According to rev-vdW-DF2, the band of the antisymmetric deformation of CH3 bonded to C (mixed with the scissor of CH2 bonded to C and N; 3 modes per cell) at the reacting site after the step O-H* + (O)2Hf(NEtMe)2* → (O)3Hf(NEtMe)* + HNEtMe (earlier: Hf(NEtMe)4 binds at O-H and loses NEtMe as HNEtMe, then the grafted group loses NEtMe as HNEtMe to another O-H) on amorphous SiO2 with 4.1 OH per nm² (1.5 nm² cell) (remark: such values missed their lab check in r2SCAN+rVV10; one small patch, and a learned potential made the glass; the product may have lower forms) has a harmonic vibrational frequency (intensity-weighted average) of 1439 cm^-1.